Computed values

formula, symmetry, system, method, average distance from each atom to its closest neighbor [angstrom], film thickness t from the outermost nuclear positions [angstrom], shortest nearest-neighbor distance [angstrom]
Sc4Ru2ZnGa (11-20), "R-3m, no. 166", t_film = 9.1 Å, DFT (r2SCAN), 2.721, 7.045, 2.599